Calculated properties

Within LDA, HfTi2Fe3Rh3Ga3 in Imm2, no. 44 is found to have a density of states within about 0.4 eV of the Fermi level of 0.325 states/eV per atom.